compound  symmetry  method  result  experiment
PdTeSe₄  P1̄, #2  r²SCAN+rVV10  density 6.10 g cm⁻³; signed distance to the hull of all other phases (positive above) 70 meV atom⁻¹; atomization energy per atom 3.06 eV per atom  -
iron tellurate (Fe₂TeO₆)  P2₁, #4  r²SCAN+rVV10  density 5.76 g cm⁻³; signed distance to the hull of all other phases (positive above) 30 meV atom⁻¹; atomization energy per atom 4.73 eV per atom  -
ilmenite-type manganese metagermanate  -  r²SCAN+U  density 5.57 g cm⁻³; signed distance to the hull of all other phases (positive above) -27 meV atom⁻¹  MnGeO3 (orthopyroxene, Pbca): density = 4.777 g/cm³ (calculated from lattice constants, X-ray diffraction)
barium indate (Ba₂In₂O₅)  Ima2, #46  DFT-r2SCAN  density 6.33 g cm⁻³; signed distance to the hull of all other phases (positive above) 1 meV atom⁻¹; atomization energy per atom 4.88 eV per atom  -
LuAl(BO₃)₂  R3̄, #148  DFT-PBE  density 5.44 g cm⁻³; signed distance to the hull of all other phases (positive above) 9 meV atom⁻¹; atomization energy per atom 6.76 eV per atom  -
Ca₆La₂O₉  P3̄1m, #162  DFT-r2SCAN  density 4.16 g cm⁻³; signed distance to the hull of all other phases (positive above) 95 meV atom⁻¹; atomization energy per atom 5.96 eV per atom  -
ordered Hf₀.₅Ti₀.₅NiSi  Pmn2₁, #31  DFT-PBE  density 7.91 g cm⁻³; atomization energy per atom 5.91 eV per atom; density of states at the Fermi level 0.14 per eV per atom  -
Ba2CuO2Cl  P-3m1  r²SCAN+rVV10  density 4.57 g cm⁻³; atomization energy per atom 4.93 eV per atom  -
nickel metavanadate (NiV₂O₆)  P2₁/c, #14  DFT-r2SCAN  density 4.83 g cm⁻³; signed distance to the hull of all other phases (positive above) 23 meV atom⁻¹; atomization energy per atom 5.66 eV per atom  -
KYS₂  R3̄m, #166  DFT-PBE  density 3.05 g cm⁻³; signed distance to the hull of all other phases (positive above) -186 meV atom⁻¹; atomization energy per atom 4.71 eV per atom  -
AlN₄Cl₃  C2/c, #15  r²SCAN+D4  density 1.68 g cm⁻³; signed distance to the hull of all other phases (positive above) 64 meV atom⁻¹  -
NiC₄N₄H₄  C2/m, #12  r²SCAN+rVV10  density 1.69 g cm⁻³; signed distance to the hull of all other phases (positive above) 143 meV atom⁻¹; atomization energy per atom 4.98 eV per atom; density of states at the Fermi level 0.11 per eV per atom  -